DFT results

BaSrCoGe in Pm, monoclinic, 1:1 superlattice; r2SCAN; electronic density of states near the Fermi level (within about 0.4 eV) 1.056 states/eV per atom
Fe2CoNi4W in P4/mmm, 1 + 1 superlattice; WC; electronic density of states near the Fermi level (within about 0.4 eV) 0.922 states/eV per atom; spin polarisation in the vicinity of the Fermi level -49.41 %; maximum local spin moment 2.601 μ_B
CrFeIrPt in Pmm2, orthorhombic, 2:2 superlattice; BEEF-vdW (remark: not the ground state); electronic density of states near the Fermi level (within about 0.4 eV) 1.279 states/eV per atom; spin polarisation in the vicinity of the Fermi level 4.91 %; maximum local spin moment 3.085 μ_B
Cu₅Sn in R32, rhombohedral; HSE06; electronic density of states near the Fermi level (within about 0.4 eV) 0.238 states/eV per atom
TlSnBi in P3m1, trigonal; r2SCAN; electronic density of states near the Fermi level (within about 0.4 eV) 0.483 states/eV per atom
Fe4Co2SiGe in P-4m2, 1 + 1 superlattice; r2SCAN; electronic density of states near the Fermi level (within about 0.4 eV) 0.576 states/eV per atom; spin polarisation in the vicinity of the Fermi level -22.38 %; maximum local spin moment 2.826 μ_B
hexagonal chromium heminitride; r2SCAN+rVV10; electronic density of states near the Fermi level (within about 0.4 eV) 1.016 states/eV per atom